Calculated properties

HSE06-D3(BJ)//r2SCAN+rVV10 run on amorphous Ta2O5 with 4.7 OH per nm², tricarbonyl(trimethylenemethane)ruthenium adsorbed on a full inhibitor layer of ethanol (bound by EtOH + OH* → C2H5O* + H2O; 4.7 per nm²), less one molecule per cell,, 1.27 nm² cell (remark: not checked against measurements; one patch of a glass that a learned potential made; the slab has a lower form) finished: molecular adsorption energy (negative if bound) = -0.71 eV
optB88-vdW//r2SCAN+rVV10 run on disordered RuO2 layer on Ru(0001), with 3.8 OH per nm² (a model of ruthenium's native oxide), tricarbonyl(trimethylenemethane)ruthenium adsorbed on a full inhibitor layer of bis(dimethylamino)dimethylsilane (bound by SiMe2(NMe2)2 + H* → SiC4H12N* + C2H7N; 1.9 per nm²), less one molecule per cell,, 1.57 nm² cell (remark: not checked against measurements; its electronic state is in doubt; one patch of a glass that a learned potential made) finished: molecular adsorption energy (negative if bound) = -0.99 eV
rev-vdW-DF2//r2SCAN+rVV10 run on bare TiN(100) surface, benzotriazole adsorbed, 1.16 nm² cell (remark: not checked against measurements) finished: molecular adsorption energy (negative if bound) = -1.30 eV
rev-vdW-DF2//r2SCAN+rVV10 run on clean (0001) surface of ruthenium, isopropoxodimethylaluminium adsorbed on a full inhibitor layer of bis(dimethylamino)dimethylsilane (bound by SiMe2(NMe2)2 → SiC6H17N2* + ½ H2; 1.9 per nm²), less one molecule per cell,, 1.57 nm² cell (remark: not checked against measurements) finished: molecular adsorption energy (negative if bound) = -1.94 eV
r2SCAN+rVV10 run on a-TiO2 (4.1 OH/nm²), H2 adsorbed on a full inhibitor layer of aniline (bound by aniline + OH* → C6H6N* + H2O; 2.7 per nm²), 1.46 nm² cell (remark: this method missed its lab check on layers' densities and losses; one patch of a glass that a learned potential made) finished: molecular adsorption energy (negative if bound) = -0.15 eV
r2SCAN+rVV10 run on amorphous HfO2 with 6.7 OH per nm², carrying the product of O-H* + RuO4 → O-RuO3(OH)*, H2 adsorbed, 1.19 nm² cell (remark: not checked against measurements; one patch of a glass that a learned potential made) finished: molecular adsorption energy (negative if bound) = -0.12 eV
optB88-vdW//r2SCAN+rVV10 run on bare Mo(110), tricarbonyl(trimethylenemethane)ruthenium adsorbed on a full inhibitor layer of acetylacetone (enol) (bound by Hacac → C5H7O2* + ½ H2; 3.3 per nm²), less one molecule per cell,, 1.54 nm² cell (remark: not checked against measurements; it binds more strongly between the inhibitors) finished: molecular adsorption energy (negative if bound) = -0.65 eV
optB88-vdW//r2SCAN+rVV10 run on clean (0001) surface of cobalt, bis(ethylcyclopentadienyl)ruthenium adsorbed on a full inhibitor layer of (dimethylamino)trimethylsilane (bound by SiMe3(NMe2) → SiC5H14N* + ½ H2; 2.0 per nm²), less one molecule per cell,, 1.47 nm² cell (remark: not checked against measurements) finished: molecular adsorption energy (negative if bound) = -1.50 eV
optB88-vdW//r2SCAN+rVV10 run on a-Si3N4 with 4.3 NH2/nm² and 4.3 NH/nm², HfCl4 adsorbed on a full inhibitor layer of benzoic acid (bound by PhCOOH + NH2* → C7H5O2* + NH3; 4.3 per nm²), 1.16 nm² cell (remark: not checked against measurements; one patch of a glass that a learned potential made; the slab has a lower form) finished: molecular adsorption energy (negative if bound) = -0.54 eV
optB88-vdW//r2SCAN+rVV10 run on clean (111) surface of copper, (dimethylamino)trimethylsilane adsorbed, 0.88 nm² cell (remark: not checked against measurements) finished: molecular adsorption energy (negative if bound) = -0.81 eV
HSE06-D3(BJ)//r2SCAN+rVV10 run on amorphous SiO2 with 4.1 OH per nm², HfCl4 adsorbed on a full inhibitor layer of 1,2,4-triazole (bound by triazole + OH* → C2H2N3* + H2O; 3.4 per nm²), less one molecule per cell,, 1.45 nm² cell (remark: not checked against measurements; one patch of a glass that a learned potential made; the slab has a lower form) finished: molecular adsorption energy (negative if bound) = -1.71 eV
r2SCAN+rVV10 run on bare W(110), Mo(CO)6 adsorbed on a full inhibitor layer of iodoethane (bound by EtI → C2H4* + I* + ½ H2; 2.7 per nm²), less one molecule per cell,, 1.48 nm² cell (remark: not checked against measurements; the reference layer relaxed to a lower form) finished: molecular adsorption energy (negative if bound) = -0.65 eV
RPBE//r2SCAN+rVV10 run on clean (111) surface of platinum, 3-hexyne adsorbed, 1.07 nm² cell (remark: not checked against measurements; its electronic state is in doubt) finished: molecular adsorption energy (negative if bound) = -1.31 eV
optB88-vdW//r2SCAN+rVV10 run on dimerized Si(100)-(2×1) surface saturated with one H atom per dimer atom, MoO2Cl2 adsorbed on a full inhibitor layer of butylphosphonic acid (bound by BuPO3H2 + H* → PC4H10O3* + H2; 5.1 per nm²), less one molecule per cell,, 1.18 nm² cell (remark: not checked against measurements; includes a rearrangement of the surface) finished: molecular adsorption energy (negative if bound) = -0.98 eV
optB88-vdW//r2SCAN+rVV10 run on amorphous Al2O3 with 7.2 OH per nm², MoCl5 adsorbed on a full inhibitor layer of (dimethylamino)trimethylsilane (bound by SiMe3(NMe2) + H* → SiC3H9* + C2H7N; 2.7 per nm²), 1.11 nm² cell (remark: not checked against measurements; one patch of a glass that a learned potential made; the slab has a lower form) finished: molecular adsorption energy (negative if bound) = -0.88 eV